Computed values

[PBE0] Cu4Al7SbO16 [#10]: calculated energy gap = 1.4 eV
[HSE06] ordered Cd0.25Zn0.75GeN2 [#1]: calculated energy gap = 3.0 eV